{"formula": "trigonal ZnMgO2", "sg": "P3m1", "case": "P3m1 order with 33% unlike pairs", "xc": "PBEsol", "energy relative to the P3m1 order with 17% unlike pairs [meV/atom]": -3.953}
{"formula": "trigonal AlGaN2", "sg": "P3m1", "case": "P3m1 order with 33% unlike pairs", "xc": "r2SCAN+D3(BJ)", "remark": "doubtful: it includes the strain energy of another functional's geometry", "energy relative to the P3m1 order with 17% unlike pairs [meV/atom]": 0.629}